First-principles data

SnAl₆Ga₄ (No. 139) (wavelength: 633, thickness: 10) was studied in PBE, where its ⟨σ_abs⟩/V over the 700–1350 nm band for a small sphere in H₂O equals 0.5 μm² per μm³ and its imaginary part of the interband dielectric function averaged over 800–2500 nm equals 100.6.